Computed values

r²SCAN gives YbCo2Si2 (Fmmm) a near-Fermi-level density of states (DOS, window half-width ≈ 0.4 eV) of 0.424 states/eV per atom. r²SCAN+SOC gives Cd_Ca (14-fold site) in Ca5 Ga2 Mg1 (Fmmm, #69) (site fraction 1/20) a near-Fermi-level density of states (DOS, window half-width ≈ 0.4 eV) of 0.769 states/eV per atom.